optB86b-vdW gives Ti2SbS (space group R3m) a formation enthalpy of -1.00 eV per atom. DFT-HSE06 predicts that Ag₂AlBO₄ (space group I4̄) has a formation enthalpy of -1.76 eV per atom. SevenNet-0+D3(BJ) (machine-learned potential) gives BaGa₂O₄ (space group P2₁) a formation enthalpy of -2.32 eV per atom. PBEsol+D3 gives BaSrBiF (space group P4/nmm) a formation enthalpy of -2.10 eV per atom.